DFT results

## Ge₂NiPd (100) surface (Pmn2₁), 8.8 Å thick film
DFT (PBE) results
DOS within ~0.2 eV of EF: 0.487 states/eV per atom

## pyrite-type P₂Si (001) surface, 8.5 Å thick film
MS2 results
DOS within ~0.2 eV of EF: 0.036 states/eV per atom

## 1T-Se₂Ti (P-3m1)
LDA (VWN) results
DOS within ~0.2 eV of EF: 0.326 states/eV per atom
⟨vF⟩: 4.247 10⁵ m/s

## Hf2TiC3 (Immm), (010) surface, 6.8 Å film
WC results
DOS within ~0.2 eV of EF: 0.168 states/eV per atom

## C54 Si₂Ti (001) surface, 8.6 Å thick film
DFT (PBE) results
DOS within ~0.2 eV of EF: 0.774 states/eV per atom

## CrPtTe₂ (10-10) surface (P-3m1), 10.9 Å thick film
DFT (PBEsol) results
remark: doubtful: the cells may differ in a second way, such as a distortion that only some of them made, so their differences needn't come from the stated change
DOS within ~0.2 eV of EF: 0.454 states/eV per atom
spin polarisation near the Fermi level: 24.00 %
largest on-site spin moment: 3.467 μ_B

## N₂TaW (P-6m2)
vdW-DF-cx results
DOS within ~0.2 eV of EF: 0.417 states/eV per atom
⟨vF⟩: 5.586 10⁵ m/s

## RuO2 (P42/mnm)
DFT (PBE) results
DOS within ~0.2 eV of EF: 0.596 states/eV per atom

## BrCl₂CsCu (100) surface (Cmcm), 14.5 Å thick film
r2SCAN meta-GGA results
DOS within ~0.2 eV of EF: 0.383 states/eV per atom
spin polarisation near the Fermi level: -99.09 %
largest on-site spin moment: 0.604 μ_B

## C₅W₆ (110) surface (C2/m), 4.4 Å thick film
r2SCAN meta-GGA results
DOS within ~0.2 eV of EF: 0.491 states/eV per atom

## HfS₄V (P2/m)
DFT-LDA results
DOS within ~0.2 eV of EF: 0.606 states/eV per atom
largest on-site spin moment: 0.044 μ_B

## Au₂Cu₃ (001) surface (C2/m), 16.7 Å thick film
PW91 results
DOS within ~0.2 eV of EF: 0.286 states/eV per atom

## Mo₃W₄ (110) surface (I4/mmm), 6.7 Å thick film
r2SCAN meta-GGA results
remark: doubtful
DOS within ~0.2 eV of EF: 0.918 states/eV per atom

## CNb (P6₃/mmc)
DFT (PBE) results
DOS within ~0.2 eV of EF: 0.464 states/eV per atom
⟨vF⟩: 5.802 10⁵ m/s

## Cu3Ti-type Cu₃Sn (100) surface, 6.4 Å thick film
LDA (VWN) results
DOS within ~0.2 eV of EF: 0.367 states/eV per atom

## NbSSe (P6₃mc), two-dimensional structure, 4 layers thick
DFT (PBE) results
DOS within ~0.2 eV of EF: 0.870 states/eV per atom